Calculated properties

r²SCAN gives Co segregant at the coincidence interface between Mo(110) and β-Si$_3$N$_4$(0001) (on the most open Mo position, 1 solute per 1.05 nm², 15:2 surface-cell ratio, 19.5° in-plane rotation, Si$_3$N$_4$ under 3.6% and 1.5% strain) (remark: not checked against measurements; an idealized interface, with no sites tried inside the Si3N4) a segregation energy ΔE$_{seg}$ from a bulk Mo substitutional site (negative if bound) of -0.41 eV.

GGA-PBEsol gives Cu at the Σ3 (112)[1-10] symmetric tilt grain boundary in bcc Mo (one solute atom per 0.73 nm²) (remark: the same calculation in r2SCAN missed its lab check) a solute segregation energy to the lowest-energy site from a substitutional site in bulk Mo (negative if bound) of -0.29 eV.

GGA-PBEsol predicts that zirconium segregated at the Mo(001)∥TiN(001) coincidence interface (areal solute density 1/0.79 nm⁻², commensurate 8:9 surface cells, θ = 45°, ε(TiN) = -0.7%, -0.7%) (remark: not checked against measurements; an idealized interface, with no sites tried inside the TiN) has a solute segregation energy to the lowest-energy site from a substitutional site in bulk Mo (negative if bound) of -1.46 eV.

GGA-PBEsol predicts that Ti at the Mo(110)/TaN(0001) coincidence interface with N-terminated WC-type TaN (areal solute density 1/1.05 nm⁻², commensurate 15:14 surface cells, θ = 0.4°, ε(TaN) = 1.4%, -0.7%) (remark: not checked against measurements; an idealized interface, with no sites tried inside the TaN) has a solute segregation energy to the lowest-energy site from a substitutional site in bulk Mo (negative if bound) of -0.86 eV.

r²SCAN predicts that interfacial S in the Mo(110)/Al$_2$O$_3$(0001) coincidence interface (alpha polymorph of Al$_2$O$_3$, Al-terminated) (substituting for Mo on the interface plane, one solute atom per 0.77 nm², matched at 11:4 surface cells, rotated by 7.1°, Al2O3 strained by 2.4% and -3.9%) (remark: not checked against measurements; an idealized interface, with no sites tried inside the Al2O3; the cell's two interfaces act on each other across the thin layer) has a segregation energy ΔE$_{seg}$ from a bulk Mo substitutional site (negative if bound) of -2.20 eV.

RPBE predicts that Al segregated to the coincidence interface between Mo(110) and N-terminated wurtzite AlN(000$\bar{1}$) (areal solute density 1/0.84 nm⁻², commensurate 6:5 surface cells, θ = 19.5°, ε(AlN) = 1.4%, -0.6%) (remark: not checked against measurements; an idealized interface, with no sites tried inside the AlN) has a solute segregation energy to the lowest-energy site from a substitutional site in bulk Mo (negative if bound) of -0.21 eV.

RPBE gives Re at the Mo(110)/α-quartz SiO$_2$(0001) coincidence interface with O-terminated SiO$_2$ (areal solute density 1/1.19 nm⁻², commensurate 17:6 surface cells, θ = 4.7°, ε(SiO$_2$) = -0.9%, -4.3%) (remark: not checked against measurements; an idealized interface, with no sites tried inside the SiO2; the partner has distorted) a solute segregation energy to the lowest-energy site from a substitutional site in bulk Mo (negative if bound) of -0.14 eV.